Simulation summary

| crystal | system | method | remark | segregation energy from an interstitial site in bulk TiSi2 (negative if bound) (most stable site) [eV] |
|---|---|---|---|---|
| interstitial C at the coincidence interface of C54 TiSi2(001) with N-terminated wurtzite AlN(000-1) | one solute atom in 0.79 nm², cells matched 4:9 at the surfaces, in-plane twist 0.1°, AlN strains 2.5% and 1.9%, abc setting ordered shortest to longest | RPBE | not checked against measurements; an idealized interface, with no sites tried inside the AlN | -2.16 |